Simulation summary

HSE06 gives the Bi_{Mg} defect (6-fold site) in tetragonal Mg2TiO4 (1 out of 8) a calculated gap between filled and empty levels of 1.687 eV, a net spin moment of the cell of 1 μB and a largest spin moment on one atom of 0.824 μB. r2SCAN0 gives the Cr_{Mg} defect (site 1 of 2) in beta-MgMoO4 (1 out of 4) a calculated gap between filled and empty levels of 2.946 eV, a net spin moment of the cell of 4 μB and a largest spin moment on one atom of 3.321 μB. PBEsol gives a neutral Te vacancy (site 1 of 2) in PbSn2Te3 (Immm) (30-atom cell) a calculated gap between filled and empty levels of 0.000 eV. r2SCAN gives the neutral Ga_{Sb} defect (site 4 of 4) in Ga5AlAs2Sb4 (Pmm2) (24-atom supercell) a calculated gap between filled and empty levels of 0.000 eV and a calculated widest gap near the Fermi level of 0.202 eV.